{"formula": "C2F3⁺ formation from gas-phase C2HF3 (e⁻ + C2HF3 → C2F3⁺ + H + 2e⁻)", "case": "parent molecule: trifluoroethylene", "xc": "r2SCAN-D4//ωB97X-D3(BJ)", "remark": "a ground state's spin is unsure", "thermodynamic threshold (T = 0 K) [eV]": 14.49}
{"formula": "the gas-phase dissociative electron attachment e⁻ + GeMe3(OH) → GeMe2(OH) + CH3⁻", "xc": "r2SCAN-D4//ωB97X-D3(BJ)", "remark": "not checked against measurements", "thermodynamic threshold (T = 0 K) [eV]": 3.25}
{"formula": "gas-phase electron-impact dissociative ionization GaCl2(PH3) + e⁻ → PH3⁺ + GaCl2 + 2e⁻", "xc": "CCSD(T)//ωB97X-D3(BJ)", "remark": "not checked against measurements", "thermodynamic threshold (T = 0 K) [eV]": 10.25}
{"formula": "AsBr2⁺ formation from gas-phase AsClBr2 (e⁻ + AsClBr2 → AsBr2⁺ + Cl + 2e⁻)", "xc": "CCSD(T)//ωB97X-D3(BJ)", "remark": "not checked against measurements", "thermodynamic threshold (T = 0 K) [eV]": 11.43}
{"formula": "the gas-phase dissociative ionization e⁻ + Si(CH2SiMe3)(OMe)3 → Si(CH2SiMe3)(OMe)2 + OCH3⁺ (rearranged) + 2 e⁻", "xc": "r2SCAN-D4//ωB97X-D3(BJ)", "remark": "not checked against measurements", "thermodynamic threshold (T = 0 K) [eV]": 12.31}
{"formula": "dissociative electron attachment to gas-phase MoCl5(AsH3) yielding Cl⁻ and MoCl4(AsH3)", "xc": "B2GP-PLYP-D3(BJ)//ωB97X-D3(BJ)", "remark": "not checked against measurements", "thermodynamic threshold (T = 0 K) [eV]": -1.52}
{"formula": "Cl⁻ + PH⁺ ion-pair channel of gas-phase PHCl under electron impact", "xc": "B2GP-PLYP-D3(BJ)//ωB97X-D3(BJ)", "remark": "not checked against measurements", "thermodynamic threshold (T = 0 K) [eV]": 9.79}
{"formula": "gas-phase dissociative ionization e⁻ + AlH2(NHMe) → AlH2 + NHMe⁺ (rearranged) + 2 e⁻", "xc": "B2GP-PLYP-D3(BJ)//ωB97X-D3(BJ)", "remark": "not checked against measurements", "thermodynamic threshold (T = 0 K) [eV]": 10.29}
{"formula": "the gas-phase dissociative ionization e⁻ + V(SH)3 → V(SH)2⁺ + SH + 2 e⁻", "xc": "ωB97M-V//ωB97X-D3(BJ)", "remark": "not checked against measurements", "thermodynamic threshold (T = 0 K) [eV]": 10.83}
{"formula": "Br⁻ + ReBr2⁺ ion-pair channel of gas-phase ReBr3 under electron impact", "xc": "CCSD(T)//ωB97X-D3(BJ)", "remark": "not checked against measurements", "thermodynamic threshold (T = 0 K) [eV]": 8.11}
{"formula": "dissociative electron capture by gaseous MoOF4 to give MoOF3⁻ and atomic fluorine", "xc": "r2SCAN-D4//ωB97X-D3(BJ)", "remark": "not checked against measurements", "thermodynamic threshold (T = 0 K) [eV]": 2.64}
{"formula": "gas-phase dissociative electron attachment e⁻ + Mo(cod)(CO)3 → Mo(cod)(CO)2⁻ + CO", "case": "cod: 1,5-cyclooctadiene", "xc": "B2GP-PLYP-D3(BJ)//ωB97X-D3(BJ)", "remark": "not checked against measurements", "thermodynamic threshold (T = 0 K) [eV]": 0.96}
{"formula": "gas-phase ion-pair formation e⁻ + TaMeCl → TaMe⁺ + Cl⁻ + e⁻", "xc": "CCSD(T)//ωB97X-D3(BJ)", "remark": "not checked against measurements; a ground state's spin is unsure", "thermodynamic threshold (T = 0 K) [eV]": 8.18}
{"formula": "dissociative electron capture by gaseous CH4 to give CH3⁻ and atomic hydrogen", "xc": "r2SCAN-D4//ωB97X-D3(BJ)", "remark": "not checked against measurements", "thermodynamic threshold (T = 0 K) [eV]": 4.38}
{"formula": "gas-phase ion-pair formation e⁻ + SiMe2(nPr) → SiMe2⁻ + nPr⁺ (rearranged) + e⁻", "xc": "CCSD(T)//ωB97X-D3(BJ)", "remark": "not checked against measurements", "thermodynamic threshold (T = 0 K) [eV]": 9.34}
{"formula": "gas-phase ion-pair formation e⁻ + SiHMeCl → SiHMe⁺ + Cl⁻ + e⁻", "xc": "r2SCAN-D4//ωB97X-D3(BJ)", "remark": "not checked against measurements", "thermodynamic threshold (T = 0 K) [eV]": 8.60}
{"formula": "gas-phase dissociative ionization e⁻ + SnMe3(SiCl3) → SnMe3 + SiCl3⁺ + 2 e⁻", "xc": "r2SCAN-D4//ωB97X-D3(BJ)", "remark": "not checked against measurements", "thermodynamic threshold (T = 0 K) [eV]": 10.74}
{"formula": "gas-phase dissociative electron attachment e⁻ + AlH(vinyl) → Al(vinyl)⁻ + H", "xc": "B2GP-PLYP-D3(BJ)//ωB97X-D3(BJ)", "remark": "not checked against measurements", "thermodynamic threshold (T = 0 K) [eV]": 1.87}
{"formula": "electron-induced loss of a singly charged bromine cation from gas-phase B2Br4 leaving neutral BBr2BBr and 2 free electrons", "case": "parent molecule: diboron tetrabromide", "xc": "PBE0-D3(BJ)//ωB97X-D3(BJ)", "remark": "not checked against measurements", "thermodynamic threshold (T = 0 K) [eV]": 15.60}
{"formula": "gas-phase ion-pair formation e⁻ + Mo(iPrCp)2 → Mo(iPrCp)⁺ (rearranged) + iPrCp⁻ + e⁻", "xc": "ωB97M-V//ωB97X-D3(BJ)", "remark": "not checked against measurements", "thermodynamic threshold (T = 0 K) [eV]": 9.31}
{"formula": "the gas-phase ion-pair formation e⁻ + MoCpCl(CO) → MoCl(CO)⁺ + Cp⁻ + e⁻", "xc": "ωB97M-V//ωB97X-D3(BJ)", "remark": "not checked against measurements", "thermodynamic threshold (T = 0 K) [eV]": 9.91}
{"formula": "dissociative electron attachment to gas-phase Ru(CO)(PF3) forming PF3⁻ and Ru(CO)", "xc": "ωB97M-V//ωB97X-D3(BJ)", "remark": "not checked against measurements; unsure, as CCSD(T) disagrees; a ground state's spin is unsure", "thermodynamic threshold (T = 0 K) [eV]": 1.87}
{"formula": "the gas-phase dissociative ionization e⁻ + CBrI → CBr + I⁺ + 2 e⁻", "xc": "CCSD(T)//ωB97X-D3(BJ)", "thermodynamic threshold (T = 0 K) [eV]": 12.24}
{"formula": "dissociative electron capture by gaseous TaH3 to give TaH2⁻ and atomic hydrogen", "xc": "CCSD(T)//ωB97X-D3(BJ)", "remark": "not checked against measurements; a ground state's spin is unsure", "thermodynamic threshold (T = 0 K) [eV]": 2.14}
{"formula": "gas-phase dissociative ionization e⁻ + MoCl4(NEt2) → MoCl3(NEt2) + Cl⁺ + 2 e⁻", "xc": "B2GP-PLYP-D3(BJ)//ωB97X-D3(BJ)", "remark": "not checked against measurements", "thermodynamic threshold (T = 0 K) [eV]": 15.39}
{"formula": "EI fragmentation pathway ZrS + e⁻ → Zr⁺ + S + 2e⁻ (gas phase)", "xc": "ωB97M-V//ωB97X-D3(BJ)", "remark": "not checked against measurements; a ground state's spin is unsure; spin-contaminated; an atom's spin-orbit lowering may be too small", "thermodynamic threshold (T = 0 K) [eV]": 12.01}
{"formula": "the gas-phase dissociative ionization e⁻ + GaMeCl2 → GaCl2⁺ + CH3 + 2 e⁻", "xc": "ωB97M-V//ωB97X-D3(BJ)", "remark": "not checked against measurements", "thermodynamic threshold (T = 0 K) [eV]": 11.34}
{"formula": "electron-induced loss of a singly charged oxygen cation from gas-phase FeOF leaving neutral FeF and 2 free electrons", "xc": "B2GP-PLYP-D3(BJ)//ωB97X-D3(BJ)", "remark": "not checked against measurements; a ground state's spin is unsure", "thermodynamic threshold (T = 0 K) [eV]": 18.06}
{"formula": "gas-phase dissociative ionization e⁻ + HtBu-amd → CH3C(NH)NC(CH3)3 + tBu⁺ + 2 e⁻", "case": "parent molecule: N,N'-di-tert-butylacetamidine", "xc": "PBE0-D3(BJ)//ωB97X-D3(BJ)", "thermodynamic threshold (T = 0 K) [eV]": 9.85}
{"formula": "dissociative electron attachment to gas-phase HOCH2CH2OH forming OH⁻ and CH2CH2OH", "case": "parent molecule: ethylene glycol", "xc": "PBE0-D3(BJ)//ωB97X-D3(BJ)", "remark": "not checked against measurements", "thermodynamic threshold (T = 0 K) [eV]": 2.34}
{"formula": "the gas-phase dissociative ionization e⁻ + InF3(CO) → InF2(CO) + F⁺ + 2 e⁻", "xc": "CCSD(T)//ωB97X-D3(BJ)", "remark": "not checked against measurements", "thermodynamic threshold (T = 0 K) [eV]": 22.02}
{"formula": "gas-phase dissociative electron attachment e⁻ + SiMe2(NMe2) → SiMe2⁻ + NMe2", "xc": "B2GP-PLYP-D3(BJ)//ωB97X-D3(BJ)", "remark": "not checked against measurements", "thermodynamic threshold (T = 0 K) [eV]": 2.55}